Ga3AlAs2Bi2 [Cmm2] was studied in r2SCAN+rVV10, where its formation enthalpy equals -0.17 eV/atom.
LaCd5 [P6/mmm] was studied in optB88-vdW, where its formation enthalpy equals -0.24 eV/atom.
Co<sub>4</sub>MoZr [F-43m] was studied in PBEsol, where its formation enthalpy equals -0.13 eV/atom.
Within r2SCAN, In5GaN6 [C222] is found to have a formation enthalpy of -0.16 eV/atom.
V<sub>3</sub>Ta<sub>2</sub>MoC<sub>3</sub> [P3m1] was studied in r2SCAN+SOC, where its formation enthalpy equals -0.54 eV/atom.
LaCN<sub>2</sub>Br [P2<sub>1</sub>/m] was studied in PBEsol, where its formation enthalpy equals -1.22 eV/atom.
LuLaP<sub>2</sub> [R-3m] was studied in PBEsol, where its formation enthalpy equals -1.55 eV/atom.
Within r2SCAN+D3(BJ), SrPtO3 [P6322] is found to have a formation enthalpy of -1.72 eV/atom.
Pt<sub>3</sub>IrMo<sub>4</sub> [Amm2] was studied in PET-OMat-S (machine-learned potential), where its formation enthalpy equals -0.35 eV/atom.
Within PBEsol, PbMgCs<sub>2</sub>SeS<sub>3</sub> [Cm] is found to have a formation enthalpy of -0.90 eV/atom.
Sb2B3P4As [R3m] was studied in LDA (remark: doubtful: it includes the strain energy of another functional's geometry), where its formation enthalpy equals 0.13 eV/atom.
Within PET-OMAD-S (machine-learned potential), A15 AuV<sub>3</sub> [Pm-3n] is found to have a formation enthalpy of -0.09 eV/atom.
Zn<sub>3</sub>CaS<sub>2</sub>Se<sub>2</sub> [Amm2] was studied in PBEsol, where its formation enthalpy equals -0.96 eV/atom.
Ba<sub>2</sub>F<sub>5</sub> [Ibam] was studied in r2SCAN+SOC, where its formation enthalpy equals -3.54 eV/atom.
MgZnCdSe2Te [Cm] was studied in PBEsol, where its formation enthalpy equals -0.66 eV/atom.
MoSi2C3 [P63mc] was studied in MACE-MPA-0 (machine-learned potential), where its formation enthalpy equals 0.01 eV/atom.
Within LDA, PbSn<sub>2</sub>In<sub>3</sub>Sb<sub>3</sub> [R3] (remark: doubtful: it includes the strain energy of another functional's geometry) is found to have a formation enthalpy of 0.01 eV/atom.
Sn<sub>2</sub>Mg [C2/m] was studied in r2SCAN, where its formation enthalpy equals 0.08 eV/atom.
Within MS1, VK<sub>2</sub>Br<sub>3</sub>F [Immm] (remark: not the ground state; doubtful: it includes the strain energy of another functional's geometry) is found to have a formation enthalpy of -1.93 eV/atom.
MgAl2Te4 [P4/nbm] was studied in LDA (remark: doubtful: it includes the strain energy of another functional's geometry), where its formation enthalpy equals -0.40 eV/atom.
Within PET-OMAD-S (machine-learned potential), In5P3Sb2 [R3m] is found to have a formation enthalpy of -0.10 eV/atom.
Within rev-vdW-DF2, Cs2CdTe2 [Ibam] (remark: doubtful: it includes the strain energy of another functional's geometry) is found to have a formation enthalpy of -0.92 eV/atom.
Within r2SCAN+rVV10+SOC, Zr2SnSe6 [P-3m1] is found to have a formation enthalpy of -1.20 eV/atom.
Within rMS-RPBEl, InB3P2As2 [P3m1] is found to have a formation enthalpy of -0.13 eV/atom.
Within LDA, ZnAuLa<sub>2</sub>Si<sub>2</sub> [P-6m2] is found to have a formation enthalpy of -0.75 eV/atom.
SnSeS4 [P2/m] was studied in rVV10, where its formation enthalpy equals -0.16 eV/atom.
ScCdAsS [R3m] was studied in PET-MAD-S 1.6 (machine-learned potential), where its formation enthalpy equals -1.02 eV/atom.
AgCd2GaSe3S [Cm] was studied in r2SCAN, where its formation enthalpy equals -0.67 eV/atom.
Within r2SCAN, Al<sub>3</sub>AuRu<sub>2</sub> [P4/mmm] is found to have a formation enthalpy of -0.70 eV/atom.
Within HSE06, Ru<sub>2</sub>WTi<sub>3</sub> [P4/mmm] is found to have a formation enthalpy of -0.63 eV/atom.
Within PBEsol, AlPdZr [P6<sub>3</sub>/mmc] is found to have a formation enthalpy of -0.69 eV/atom.
Within PBEsol+D3(BJ), KRbCs<sub>2</sub>Cl<sub>2</sub>F<sub>2</sub> [P2/m] is found to have a formation enthalpy of -2.50 eV/atom.